Computed values

Compound, Space group, System, Theory, Remark, Result
tetragonal H4K2Mg, I4/mmm, magnesium self-interstitial (Mg_i), r²SCAN with HSE06 band edges, further charges may be stable, charge-state transition level (+2/+1) referenced to the VBM 2.86 eV; charge-state transition level (+2/+1) under the CBM 1.65 eV; charge-state transition level (+1/0) referenced to the VBM 3.23 eV; charge-state transition level (+1/0) under the CBM 1.28 eV
monoclinic O8Pb2Ti3, C2/m, hydrogen at an interstitial site (H_i), DD-RSH-CAM, -, charge-state transition level (+1/0) referenced to the VBM 2.97 eV; charge-state transition level (+1/0) under the CBM 0.70 eV; charge-state transition level (0/-1) referenced to the VBM 3.08 eV; charge-state transition level (0/-1) under the CBM 0.59 eV
rhombohedral F6LiSb, R-3, missing lithium atom (v_Li), HSE06, further charges may be stable, charge-state transition level (0/-1) referenced to the VBM 1.15 eV; charge-state transition level (0/-1) under the CBM 6.61 eV
orthorhombic B12MgSi2, Pnma, "substitutional gallium impurity at the silicon site (Ga_Si), 4c site (0.08, 0.25, 0.87)", HSE06, -, charge-state transition level (+1/0) referenced to the VBM 0.44 eV; charge-state transition level (+1/0) under the CBM 2.20 eV; charge-state transition level (0/-1) referenced to the VBM 1.03 eV; charge-state transition level (0/-1) under the CBM 1.61 eV
monoclinic As3Mg2PSi2, C2, substitutional niobium impurity at the silicon site (Nb_Si), r²SCAN with HSE06 band edges, -, charge-state transition level (+1/0) referenced to the VBM 0.78 eV; charge-state transition level (+1/0) under the CBM 1.06 eV; charge-state transition level (0/-1) referenced to the VBM 1.66 eV; charge-state transition level (0/-1) under the CBM 0.17 eV
In3PO4, P63, Cd on In's site, r²SCAN with HSE06 band edges, further charges may be stable, charge-state transition level (0/-1) referenced to the VBM 0.18 eV; charge-state transition level (0/-1) under the CBM 1.00 eV
Ag2CdGeTe2Se2, C2, Sr on Ag's site, r²SCAN+rVV10 with HSE06 band edges, -, charge-state transition level (+1/0) referenced to the VBM 0.79 eV; charge-state transition level (+1/0) under the CBM 0.01 eV
SrAl2O4, P63, interstitial O, HSE06, further charges may be stable, charge-state transition level (0/-1) referenced to the VBM 2.68 eV; charge-state transition level (0/-1) under the CBM 3.15 eV; charge-state transition level (-1/-2) referenced to the VBM 2.89 eV; charge-state transition level (-1/-2) under the CBM 2.94 eV
2H-CuInO2, P6_3/mmc, hydrogen at an interstitial site (H_i), HSE06, -, charge-state transition level (+1/0) referenced to the VBM 0.69 eV; charge-state transition level (+1/0) under the CBM 0.99 eV
Sc2WO6, P42/mnm, "Cl on O's site, site 4f at 0.29 0.29 0", r²SCAN with HSE06 band edges, further charges may be stable, charge-state transition level (+1/0) referenced to the VBM 3.20 eV; charge-state transition level (+1/0) under the CBM 0.73 eV
triclinic PS4Sb, P-1, "substitutional tellurium impurity at the antimony site (Te_Sb), Wyckoff site 2i, x = 0.14, y = 0.98, z = 0.34", HSE06, further charges may be stable, charge-state transition level (+1/-1) referenced to the VBM 1.31 eV; charge-state transition level (+1/-1) under the CBM 1.43 eV
tetragonal FSTb, P4/nmm, substitutional zirconium impurity at the terbium site (Zr_Tb), r²SCAN with HSE06 band edges, further charges may be stable; 4f levels left out, charge-state transition level (+1/0) referenced to the VBM 2.07 eV; charge-state transition level (+1/0) under the CBM 0.10 eV